Relaxed structures from a DFT study of interstitial H near the interface of amorphous SiO2 on β-Ga2O3(010)

They can include metastable forms and reference structures, such as a clean host or a free molecule. Learned potentials proposed many of the starting structures, and made any amorphous part.

A periodic cell (Ga64HO176Si40, charge +1), relaxed in r2SCAN:
281
Lattice="12.2476 0 0 -2.7362 11.2917 0 0 0 24.9266" pbc="T T T"
O 1.194 3.136 0.163
O 8.757 5.154 0.333
O 9.944 2.722 0.459
Ga 6.75 5.097 0.486
Ga 9.794 6.748 0.502
O 7.717 10.542 0.548
Ga 0.116 4.526 0.629
O 5.22 4.182 0.735
Ga 4.131 0.908 0.813
O 6.115 1.366 0.847
O 4.669 7.224 0.822
O 8.411 8.077 0.781
O 3.919 9.698 0.755
Ga 2.801 6.272 0.947
O 2.211 0.671 1.024
O 0.909 6.088 1.041
O 0.538 8.866 1.004
Ga 5.594 10.358 0.987
Ga -2.192 11.246 1.018
O -1.551 6.853 2.1
O -0.781 4.102 2.231
Ga 0.399 7.46 2.229
Ga 2.864 9.482 2.235
O -2.226 9.804 2.194
O -0.018 1.207 2.32
Ga 4.417 3.856 2.303
O 6.879 5.846 2.251
O 6.334 8.973 2.343
Ga 7.092 1.527 2.441
O 3.775 2.137 2.361
O 7.813 3.222 2.385
Ga 9.718 3.386 2.429
O 3.141 5.156 2.422
Ga 5.667 7.226 2.391
O 2.438 7.657 2.384
O 1.805 10.96 2.382
O 8.35 0.185 2.5
Ga 1.861 1.787 2.478
Ga 8.277 9.099 2.494
Ga 9.839 6.566 3.727
Ga -1.079 9.943 3.711
Ga 11.223 0.9 3.806
Ga 0.266 4.32 3.763
Ga 7.221 4.562 3.774
O 9.211 4.818 3.763
O 0.071 8.531 3.787
O 3.939 9.629 3.816
O 2.276 0.412 3.892
Ga 4.297 0.667 3.939
O 9.972 2.235 3.865
O 1.532 2.991 3.854
O 5.395 3.99 3.869
O 0.862 6.062 3.876
Ga 2.866 6.347 3.913
O 4.729 6.938 3.912
O 8.55 7.88 3.857
Ga 5.77 10.214 3.945
O 7.823 10.445 3.877
O 6.105 1.308 3.951
O -0.713 4.04 5.301
O 7 5.705 5.343
O -1.471 6.742 5.301
Ga 0.372 7.345 5.35
O -2.059 9.705 5.291
O -0.049 1.1 5.358
Ga 1.781 1.715 5.365
O 3.761 1.985 5.385
O 7.732 3.197 5.361
Ga 9.704 3.441 5.374
Ga 4.381 3.756 5.414
O 3.148 5.121 5.401
Ga 5.763 7.056 5.431
O 2.36 7.624 5.385
O 6.33 8.847 5.37
Ga 8.342 9.107 5.386
Ga 2.973 9.384 5.361
O 1.728 10.733 5.428
O 8.325 0.067 5.455
Ga 7.123 1.45 5.469
O 9.944 2.189 6.828
O 1.55 2.882 6.847
Ga 0.318 4.237 6.811
O 9.212 4.724 6.827
Ga 9.767 6.5 6.83
O 8.556 7.881 6.834
Ga -1.061 9.866 6.845
O 2.282 0.353 6.898
Ga 11.19 0.858 6.875
Ga 7.207 4.489 6.866
O 0.893 5.994 6.885
Ga 2.91 6.259 6.938
O 0.125 8.476 6.899
O 3.951 9.555 6.916
Ga 5.799 10.124 6.919
O 7.831 10.395 6.88
Ga 4.257 0.607 6.965
O 6.073 1.19 6.954
O 5.362 3.912 6.971
O 4.771 6.851 6.958
Ga 1.781 1.668 8.313
O 7.723 3.082 8.342
Ga 9.731 3.326 8.331
O -0.689 3.947 8.313
Ga 8.328 9.072 8.34
O 8.308 0.041 8.427
O -0.026 0.985 8.396
O 3.134 5.065 8.448
O 7.088 5.672 8.392
O -1.5 6.632 8.387
Ga 0.348 7.233 8.422
O 2.342 7.574 8.409
O 6.32 8.816 8.398
O -2.068 9.62 8.377
Ga 7.041 1.363 8.505
O 3.755 1.96 8.482
Ga 5.816 7.003 8.494
Ga 2.941 9.338 8.451
O 1.706 10.702 8.51
Ga 4.422 3.752 8.602
O 10.069 2.086 9.837
O 1.437 2.762 9.82
Ga 0.271 4.17 9.843
O 9.312 4.566 9.767
O 8.504 7.791 9.76
Ga 11.255 0.739 9.949
Ga 7.35 4.355 9.882
O 0.884 5.89 9.92
Ga 2.879 6.29 9.938
Ga 9.71 6.389 9.886
Ga -1.089 9.698 9.936
Ga 5.787 10.136 9.869
O 7.808 10.347 9.881
O 2.25 0.182 9.971
Ga 4.198 0.623 10.034
O 6.01 1.186 10.028
O 4.774 6.885 9.985
O -0.072 8.216 10.018
O 3.938 9.598 9.97
O 5.496 4.109 10.079
O 7.845 3.098 11.244
Ga 1.751 1.631 11.275
Ga 9.721 3.179 11.313
O 3.474 5.062 11.331
O 2.381 7.546 11.312
Ga 8.12 8.767 11.29
O 3.593 1.856 11.421
O -0.658 3.816 11.428
O 7.223 5.716 11.398
Ga 5.294 5.763 11.362
O 9.903 9.571 11.388
O 8.164 0.119 11.493
O 6.294 9.141 11.516
O 0.044 0.818 11.602
Ga 6.982 1.547 11.575
Ga 0.581 7.151 11.639
Ga 3.065 9.201 11.572
O 9.847 6.179 11.703
O 1.606 10.395 11.77
Ga 3.449 3.503 12.18
O 1.64 3.157 12.548
Si 8.403 6.23 12.482
Si -2.258 10.76 12.493
Si 5.554 10.169 12.588
O -0.035 8.504 12.708
Si 0.294 4.128 12.777
O 0.599 5.678 12.761
O 8.14 7.774 12.828
O 9.811 2.296 12.901
O -0.712 11.071 12.862
O 5.892 1.538 12.991
O 4.135 9.568 12.98
Si 0.547 9.959 12.971
O 5.058 6.292 13.113
O 4.603 3.771 13.703
O 9.029 10.421 13.699
O 8.497 5.296 13.786
O 6.43 10.637 13.836
O -0.393 3.472 14.076
Si 5.727 2.551 14.189
Si 10.527 2.558 14.308
Si 4.538 5.409 14.319
O 1.083 10.011 14.497
O 7.087 3.274 14.564
Si 7.792 10.873 14.665
O 2.998 5.55 14.822
O 10.813 1.124 15.023
Si 8.29 4.255 15.002
O 9.596 3.396 15.319
O 5.056 1.845 15.449
O 5.54 5.451 15.554
O 1.308 7.533 15.619
Si 1.277 9.156 15.86
O 7.715 9.94 15.961
Si 2.342 6.358 16.088
O 7.931 4.987 16.387
O 7.061 7.423 16.379
O 2.696 9.586 16.501
O 5.217 9.272 16.627
Si 6.637 5.906 16.651
O 3.619 7.129 16.745
Si 6.781 8.94 16.814
Si 4.623 2.051 16.977
O 0.167 9.553 16.973
O 3.1 1.537 17.08
O 1.651 5.304 17.138
Si 3.837 8.681 17.187
O 4.704 3.612 17.414
O 5.57 1.216 17.988
O 6.11 5.648 18.163
O 0.818 1.943 18.339
O 10.538 2.18 18.378
O 7.069 9.057 18.382
Si 2.335 1.445 18.497
O 7.98 2.049 18.496
O 8.802 11.01 18.455
Si 0.002 9.736 18.577
Si 5.28 4.385 18.735
Si 1.095 5.515 18.672
O -0.516 5.406 18.761
O 3.715 8.657 18.807
Si 11.741 1.259 18.92
O 1.577 7.018 18.979
O -1.138 8.695 19.024
O -0.461 11.217 18.99
Si 6.529 1.789 19.163
Si 9.267 2.704 19.217
O 9.383 4.309 19.344
O 1.352 9.513 19.443
Si 7.887 10.008 19.364
O 3.112 2.38 19.56
O 6.086 3.289 19.616
Si 2.362 8.264 19.618
O 4.107 4.866 19.731
O 1.616 4.502 19.841
Si 10.546 5.306 19.86
O 9.819 6.716 20.085
Si 10.166 8.27 20.244
Si 3.005 3.815 20.314
O 8.794 9.082 20.302
O 6.916 10.857 20.339
O 6.479 0.772 20.409
O 11.664 1.202 20.559
O 9.262 2.133 20.737
O 2.662 7.881 21.144
Si 10.17 0.868 21.185
O -1.039 4.895 21.303
O -1.356 8.592 21.654
Si 5.792 0.442 21.834
O 4.271 0.993 21.852
O 3.255 3.474 21.89
O 3.249 10.172 22.168
Si 2.929 8.634 22.539
O 10.077 0.603 22.732
Si 11.08 4.207 22.738
Si 3.461 2.078 22.756
O -0.203 2.914 22.817
O 9.509 3.763 22.93
O 6.569 1.278 22.978
O 1.962 1.504 23.008
O 4.195 7.847 23.199
Si -1.809 8.746 23.179
O 8.89 9.318 23.37
O 1.615 8.498 23.487
Si 0.777 2.154 23.86
O -1.778 7.335 23.907
O -0.783 9.778 23.904
O 6.392 6.297 24.05
O 4.123 2.214 24.235
O -0.951 4.971 24.156
Si 5.341 7.489 24.252
O 6.274 8.888 24.322
Si 7.04 1.589 24.446
O 7.508 3.177 24.45
H 3.004 5.782 24.414
O -0.129 0.913 24.487
Ga 10.216 0.972 24.464
Si 9.042 3.743 24.454
Si 0.74 9.477 24.471
O 1.596 10.848 24.495
Si 7.865 9.143 24.58
O 8.348 0.646 24.788

A periodic cell (Ga64HO176Si40, charge -1), relaxed in r2SCAN:
281
Lattice="12.2476 0 0 -2.7362 11.2917 0 0 0 24.9266" pbc="T T T"
O 1.139 3.096 0.167
H 3.212 10.258 0.233
O 8.735 5.141 0.322
O 9.94 2.729 0.412
Ga 2.825 5.684 0.398
Ga 9.785 6.743 0.527
Ga 0.085 4.518 0.639
Ga 6.741 5.247 0.561
O 7.751 10.565 0.579
Ga 4.106 0.932 0.715
O 6.128 1.316 0.809
O 5.465 4.076 0.834
O 4.744 7.271 0.832
O 8.403 8.093 0.793
O 3.862 9.779 0.826
O 2.208 0.652 1.011
O 0.482 8.796 0.993
Ga 5.633 10.363 1.004
Ga -2.207 11.254 1.027
O 0.953 6.004 1.093
O -1.566 6.819 2.11
O -0.809 4.072 2.241
Ga 0.502 7.414 2.218
O -2.241 9.818 2.208
O -0.013 1.224 2.316
O 3.791 2.142 2.338
Ga 4.464 3.885 2.281
O 6.968 5.975 2.327
Ga 7.066 1.566 2.405
Ga 1.887 1.806 2.447
O 7.833 3.239 2.393
Ga 9.707 3.39 2.448
O 3.149 5.119 2.388
Ga 5.633 7.254 2.407
O 6.315 9.027 2.356
Ga 2.805 9.472 2.378
O 1.787 10.966 2.385
O 8.334 0.217 2.491
Ga 8.271 9.104 2.509
O 2.371 7.746 2.617
Ga 9.85 6.582 3.739
Ga -1.075 9.942 3.708
Ga 11.239 0.92 3.806
O 1.519 2.981 3.847
Ga 0.265 4.321 3.753
Ga 7.223 4.623 3.764
O 9.215 4.825 3.807
Ga 2.867 6.321 3.815
O 0.011 8.499 3.797
O 2.27 0.422 3.89
Ga 4.291 0.701 3.905
O 6.108 1.326 3.935
O 9.966 2.231 3.882
O 5.426 4.005 3.887
O 0.857 6.044 3.923
O 4.726 6.958 3.937
O 8.568 7.912 3.886
O 3.972 9.676 3.869
O 7.822 10.471 3.891
Ga 5.787 10.267 3.954
Ga 1.781 1.731 5.344
O -0.714 4.035 5.302
O -1.476 6.743 5.329
Ga 0.377 7.357 5.343
O -2.062 9.738 5.306
O -0.047 1.113 5.368
O 3.764 2.001 5.384
O 7.735 3.213 5.387
Ga 9.698 3.46 5.375
Ga 4.383 3.786 5.4
O 3.147 5.139 5.392
O 7.014 5.736 5.369
Ga 5.765 7.077 5.438
O 6.339 8.872 5.393
Ga 8.35 9.123 5.4
Ga 2.971 9.378 5.385
O 1.733 10.745 5.412
O 8.34 0.103 5.474
Ga 7.121 1.472 5.45
O 2.353 7.632 5.458
O 9.946 2.204 6.839
O 1.549 2.898 6.838
Ga 0.315 4.254 6.803
Ga 9.766 6.512 6.848
O 2.286 0.37 6.905
Ga 4.258 0.623 6.927
Ga 11.19 0.876 6.877
O 6.073 1.207 6.942
Ga 7.207 4.505 6.864
O 9.216 4.734 6.853
O 0.882 6.004 6.918
Ga 2.902 6.291 6.908
O 8.563 7.901 6.857
O 0.112 8.488 6.915
O 3.955 9.581 6.939
Ga -1.062 9.882 6.85
Ga 5.804 10.14 6.92
O 7.834 10.413 6.904
O 5.361 3.929 6.972
O 4.774 6.873 6.969
Ga 1.776 1.696 8.294
Ga 9.731 3.345 8.329
O -0.681 3.951 8.317
O 8.311 0.055 8.436
O -0.024 1.003 8.403
O 7.722 3.094 8.354
O 3.131 5.096 8.444
O 7.088 5.684 8.402
O -1.504 6.643 8.412
Ga 0.344 7.248 8.426
O 2.333 7.598 8.437
O 6.324 8.83 8.417
Ga 8.332 9.086 8.355
O -2.067 9.643 8.392
Ga 7.045 1.376 8.486
O 3.752 1.99 8.481
Ga 5.817 7.015 8.497
Ga 2.935 9.357 8.462
O 1.706 10.73 8.498
Ga 4.423 3.791 8.595
O 10.069 2.099 9.847
O 1.448 2.773 9.822
Ga 0.279 4.181 9.841
O 9.315 4.57 9.774
O 8.511 7.804 9.778
Ga 7.345 4.367 9.883
O 0.878 5.902 9.945
Ga 2.878 6.313 9.939
Ga 9.712 6.394 9.911
Ga -1.086 9.707 9.944
Ga 5.784 10.14 9.867
O 7.81 10.361 9.901
O 2.258 0.189 9.986
Ga 4.194 0.68 9.979
Ga 11.253 0.753 9.952
O 6.014 1.201 10.015
O 4.773 6.908 9.99
O -0.071 8.227 10.034
O 3.927 9.622 9.987
O 5.494 4.119 10.084
Ga 1.759 1.633 11.269
O 7.842 3.116 11.257
Ga 9.719 3.212 11.307
O 3.461 5.089 11.338
O 2.379 7.555 11.331
Ga 8.115 8.768 11.309
O 3.605 1.857 11.42
O -0.643 3.813 11.431
O 7.219 5.73 11.398
Ga 5.287 5.77 11.354
O 9.905 9.579 11.401
O 8.164 0.132 11.497
O 6.284 9.151 11.516
O 0.051 0.827 11.613
Ga 6.986 1.559 11.556
Ga 0.583 7.149 11.645
Ga 3.054 9.21 11.584
O 9.84 6.157 11.722
O 1.599 10.38 11.821
Ga 3.458 3.519 12.139
O 1.654 3.157 12.55
Si 8.395 6.253 12.487
Si -2.257 10.767 12.501
Si 5.547 10.178 12.583
O -0.049 8.482 12.739
Si 0.307 4.125 12.777
O 0.598 5.677 12.782
O 8.127 7.787 12.844
O 9.811 2.321 12.899
O -0.716 11.061 12.892
O 5.909 1.536 12.985
O 4.134 9.577 12.991
Si 0.534 9.938 12.994
O 5.072 6.307 13.112
O 4.62 3.776 13.68
O 9.026 10.44 13.712
O 8.464 5.311 13.797
O 6.422 10.647 13.836
O -0.375 3.46 14.079
Si 5.73 2.553 14.174
Si 10.528 2.571 14.304
Si 4.548 5.409 14.297
O 1.054 9.992 14.531
O 7.091 3.258 14.59
Si 7.78 10.884 14.664
O 3.006 5.535 14.808
O 10.791 1.135 15.031
Si 8.285 4.262 15.001
O 9.607 3.423 15.316
O 5.037 1.843 15.423
O 5.538 5.445 15.546
O 1.302 7.502 15.621
Si 1.26 9.123 15.876
O 7.693 9.948 15.962
Si 2.343 6.328 16.076
O 7.927 4.985 16.394
O 7.056 7.42 16.381
O 2.677 9.556 16.521
Si 6.629 5.901 16.644
O 5.196 9.253 16.622
O 3.613 7.102 16.744
Si 6.764 8.938 16.808
Si 4.614 2.038 16.953
O 0.155 9.496 17.001
O 3.099 1.499 17.061
O 1.651 5.263 17.114
Si 3.824 8.652 17.194
O 4.687 3.599 17.393
O 5.575 1.209 17.956
O 6.088 5.64 18.152
O 0.821 1.891 18.329
O 10.538 2.128 18.375
O 7.038 9.056 18.378
Si 2.344 1.409 18.486
O 7.98 2.014 18.502
O 8.814 10.962 18.47
Si 1.094 5.473 18.649
Si -0.001 9.691 18.605
Si 5.262 4.37 18.716
O -0.518 5.38 18.729
O 3.711 8.62 18.813
Si 11.745 1.216 18.925
O 1.582 6.976 18.948
O -1.165 8.676 19.045
O -0.435 11.187 18.995
Si 6.517 1.769 19.152
Si 9.271 2.669 19.215
O 9.398 4.273 19.322
Si 7.875 9.977 19.374
O 3.126 2.36 19.522
O 1.344 9.449 19.472
O 6.084 3.278 19.585
Si 2.364 8.203 19.629
O 4.091 4.844 19.713
O 1.609 4.454 19.811
Si 10.557 5.273 19.848
O 9.814 6.676 20.07
Si 3.001 3.78 20.308
Si 10.143 8.231 20.265
O 8.755 9.02 20.303
O 6.916 10.843 20.341
O 6.439 0.754 20.391
O 11.669 1.171 20.559
O 9.269 2.114 20.737
O 2.675 7.77 21.137
Si 10.175 0.85 21.196
O -1.006 4.872 21.273
O -1.385 8.56 21.665
Si 5.733 0.386 21.81
O 4.225 0.951 21.827
O 3.251 3.434 21.864
O 3.171 10.1 22.07
Si 2.91 8.567 22.523
O 10.069 0.587 22.735
Si 11.088 4.223 22.735
Si 3.437 2.04 22.768
O -0.254 2.888 22.81
O 9.506 3.843 22.905
O 6.545 1.146 22.972
O 1.911 1.497 22.956
O 4.228 7.904 23.203
Si -1.794 8.752 23.205
O 8.908 9.348 23.39
O 1.601 8.431 23.461
Si 0.75 2.137 23.842
O 10.436 7.339 23.924
O -0.73 9.777 23.863
O 6.452 6.375 24.039
O -0.898 5.005 24.118
O 4.08 2.19 24.21
O 7.531 3.096 24.331
Si 5.356 7.523 24.283
O 6.272 8.966 24.346
Si 7.044 1.553 24.411
Si 9.004 3.74 24.421
O -0.138 0.885 24.468
Ga 10.214 0.986 24.47
Si 0.768 9.418 24.491
Si 7.877 9.17 24.599
O 1.715 10.723 24.57
O 8.352 0.595 24.765

A periodic cell (Ga64HO176Si40, charge -1), relaxed in r2SCAN:
281
Lattice="12.2476 0 0 -2.7362 11.2917 0 0 0 24.9266" pbc="T T T"
H 2.67 10.359 0.015
O 1.157 3.121 0.152
O 8.737 5.138 0.32
O 9.94 2.727 0.422
Ga 2.827 5.709 0.392
Ga 9.793 6.738 0.536
Ga 0.091 4.53 0.641
Ga 6.745 5.261 0.562
O 7.864 10.576 0.587
Ga 4.096 0.966 0.774
O 6.12 1.325 0.809
O 5.463 4.088 0.819
O 4.768 7.265 0.823
O 8.419 8.088 0.795
O 3.79 9.79 0.762
O 2.194 0.636 1.007
O 0.425 8.776 0.974
Ga 5.5 10.327 0.997
Ga -2.254 11.268 1.027
O 0.953 6.021 1.089
O -1.562 6.814 2.12
O -0.804 4.076 2.239
Ga 0.501 7.417 2.237
O -2.239 9.832 2.221
O -0.023 1.243 2.319
O 3.772 2.167 2.334
Ga 4.464 3.909 2.272
O 6.969 5.978 2.33
Ga 2.856 9.493 2.325
Ga 7.07 1.566 2.405
Ga 1.871 1.803 2.448
O 7.832 3.241 2.393
Ga 9.708 3.393 2.443
O 3.153 5.146 2.379
Ga 5.644 7.268 2.408
O 6.324 9.035 2.351
O 1.772 10.975 2.369
O 8.331 0.213 2.477
Ga 8.272 9.119 2.506
O 2.357 7.779 2.624
Ga 9.844 6.588 3.744
Ga -1.082 9.948 3.714
Ga 11.233 0.928 3.812
O 1.518 2.988 3.846
Ga 0.264 4.329 3.753
Ga 7.223 4.624 3.763
O 9.213 4.828 3.807
Ga 2.866 6.345 3.809
O 0 8.505 3.805
O 2.267 0.429 3.89
Ga 4.288 0.691 3.909
O 6.1 1.329 3.93
O 9.96 2.236 3.882
O 5.423 4.011 3.88
O 0.855 6.053 3.92
O 4.727 6.972 3.934
O 8.566 7.921 3.885
O 3.974 9.692 3.862
Ga 5.791 10.276 3.945
O 7.822 10.48 3.897
Ga 1.78 1.74 5.344
O -0.715 4.039 5.301
O -1.479 6.746 5.333
Ga 0.372 7.363 5.346
O -2.067 9.746 5.313
O -0.047 1.122 5.369
Ga 7.117 1.475 5.446
O 3.762 2.005 5.381
O 7.73 3.216 5.385
Ga 9.695 3.466 5.372
Ga 4.378 3.792 5.393
O 3.146 5.147 5.384
O 7.01 5.739 5.368
Ga 5.764 7.083 5.437
O 6.339 8.877 5.394
Ga 8.347 9.128 5.401
Ga 2.97 9.38 5.369
O 1.729 10.745 5.41
O 8.34 0.11 5.47
O 2.351 7.636 5.456
O 9.944 2.208 6.838
O 1.549 2.905 6.838
Ga 0.312 4.259 6.803
O 2.284 0.375 6.906
Ga 4.256 0.626 6.926
Ga 11.188 0.88 6.878
O 6.07 1.209 6.939
Ga 7.202 4.508 6.862
O 9.212 4.737 6.853
O 0.88 6.009 6.917
Ga 2.901 6.294 6.904
Ga 9.762 6.515 6.851
O 8.559 7.904 6.859
O 0.109 8.493 6.919
O 3.951 9.585 6.93
Ga -1.065 9.887 6.854
Ga 5.8 10.144 6.914
O 7.831 10.418 6.906
O 5.356 3.932 6.968
O 4.772 6.877 6.967
Ga 1.775 1.7 8.293
Ga 9.728 3.348 8.328
O -0.683 3.953 8.317
O 8.308 0.056 8.433
O -0.025 1.007 8.403
O 7.719 3.095 8.353
O 3.129 5.099 8.441
O 7.085 5.685 8.402
O -1.506 6.644 8.414
Ga 0.343 7.251 8.426
O 2.332 7.6 8.435
O 6.321 8.832 8.416
Ga 8.329 9.089 8.356
O -2.07 9.647 8.395
Ga 7.042 1.378 8.483
O 3.75 1.993 8.48
Ga 5.814 7.018 8.496
Ga 2.934 9.359 8.454
O 1.705 10.733 8.495
Ga 4.42 3.794 8.591
O 10.067 2.101 9.846
O 1.447 2.775 9.822
Ga 0.277 4.182 9.84
O 9.312 4.571 9.773
O 8.508 7.806 9.778
Ga 7.342 4.368 9.882
O 0.877 5.904 9.944
Ga 2.877 6.315 9.936
Ga 9.709 6.396 9.913
Ga -1.087 9.708 9.947
Ga 5.781 10.141 9.864
O 7.808 10.364 9.902
O 2.258 0.19 9.988
Ga 4.192 0.683 9.976
Ga 11.252 0.755 9.952
O 6.012 1.202 10.013
O 4.771 6.909 9.989
O -0.072 8.229 10.035
O 3.924 9.624 9.983
O 5.491 4.12 10.082
Ga 1.759 1.634 11.268
O 7.839 3.118 11.257
Ga 9.716 3.215 11.306
O 3.459 5.09 11.337
O 2.378 7.555 11.331
Ga 8.112 8.77 11.309
O 3.605 1.857 11.42
O -0.644 3.814 11.431
O 7.214 5.731 11.398
Ga 5.284 5.772 11.354
O 9.903 9.579 11.403
O 8.163 0.133 11.497
O 6.281 9.151 11.514
O 0.052 0.827 11.614
Ga 6.985 1.56 11.554
Ga 0.583 7.147 11.645
Ga 3.052 9.21 11.58
O 9.836 6.155 11.724
O 1.597 10.377 11.824
Ga 3.458 3.52 12.138
O 1.655 3.157 12.55
Si 8.39 6.253 12.487
Si -2.258 10.767 12.503
Si 5.545 10.178 12.581
O -0.052 8.478 12.741
Si 0.308 4.125 12.776
O 0.599 5.676 12.783
O 8.124 7.788 12.844
O 9.81 2.323 12.898
O -0.717 11.058 12.896
O 5.91 1.536 12.985
O 4.131 9.577 12.989
Si 0.532 9.933 12.996
O 5.067 6.309 13.113
O 4.622 3.777 13.68
O 9.025 10.44 13.714
O 8.455 5.312 13.798
O 6.42 10.643 13.835
O -0.374 3.458 14.079
Si 5.73 2.552 14.174
Si 10.528 2.571 14.302
Si 4.548 5.408 14.299
O 1.055 9.983 14.533
O 7.09 3.254 14.596
Si 7.777 10.883 14.664
O 3.008 5.53 14.815
O 10.787 1.135 15.03
Si 8.284 4.261 15.001
O 9.608 3.425 15.314
O 5.032 1.842 15.422
O 5.542 5.449 15.545
O 1.303 7.494 15.632
Si 1.263 9.117 15.878
O 7.692 9.951 15.965
Si 2.346 6.32 16.084
O 7.929 4.983 16.396
O 7.063 7.421 16.385
O 2.682 9.551 16.519
Si 6.633 5.902 16.644
O 5.199 9.248 16.627
O 3.616 7.096 16.751
Si 6.767 8.938 16.811
Si 4.612 2.038 16.953
O 0.164 9.498 17.005
O 3.095 1.505 17.066
O 1.661 5.253 17.125
Si 3.827 8.647 17.196
O 4.691 3.599 17.394
O 5.571 1.204 17.956
O 6.093 5.64 18.152
O 0.825 1.891 18.347
O 10.541 2.116 18.378
O 7.04 9.058 18.382
Si 2.349 1.41 18.494
O 7.983 1.997 18.497
O 8.821 10.958 18.482
Si 0.002 9.69 18.608
Si 5.27 4.368 18.716
O -0.512 5.356 18.731
Si 1.1 5.46 18.66
O 3.707 8.617 18.815
Si 11.748 1.212 18.938
O 1.577 6.968 18.958
O -1.172 8.683 19.035
O -0.423 11.187 19
Si 6.519 1.763 19.148
Si 9.271 2.654 19.214
O 9.395 4.257 19.319
Si 7.875 9.975 19.382
O 3.135 2.357 19.531
O 1.34 9.438 19.485
O 6.093 3.273 19.581
Si 2.364 8.194 19.633
O 4.101 4.841 19.717
O 1.619 4.451 19.829
Si 10.547 5.269 19.835
O 9.789 6.671 20.003
Si 10.132 8.215 20.242
Si 3.016 3.777 20.317
O 8.754 9.019 20.312
O 6.441 0.748 20.39
O 6.916 10.838 20.353
O 11.667 1.169 20.571
O 9.263 2.105 20.738
O 2.69 7.758 21.138
Si 10.173 0.847 21.208
O -1.032 4.915 21.279
O -1.389 8.494 21.648
Si 5.742 0.377 21.808
O 4.228 0.928 21.835
O 3.284 3.427 21.872
O 3.168 10.09 22.076
Si 2.953 8.549 22.52
O 10.068 0.594 22.748
Si 11.084 4.241 22.734
Si 3.442 2.027 22.768
O -0.224 2.93 22.782
O 1.911 1.507 22.943
O 9.511 3.833 22.907
O 6.545 1.123 22.983
O 4.284 7.901 23.177
Si -1.781 8.739 23.184
O 8.929 9.334 23.383
O 1.655 8.396 23.481
Si 0.757 2.166 23.827
O -0.673 9.777 23.77
O 6.492 6.399 24.04
O -1.752 7.364 23.965
O -0.914 5.008 24.13
O 4.079 2.143 24.217
O 7.539 3.078 24.327
Si 5.393 7.545 24.286
Si 7.056 1.534 24.419
Si 9.006 3.732 24.423
O 6.299 8.996 24.368
O -0.133 0.929 24.455
Ga 10.216 0.974 24.491
Si 0.745 9.332 24.468
Si 7.91 9.183 24.612
O 1.728 10.678 24.589
O 8.363 0.58 24.78
